First-principles data

DFT (r2SCAN) run on orthorhombic Co5Mg2B4 (No. 55), (010) surface plane finished: vacuum work function = 4.06 eV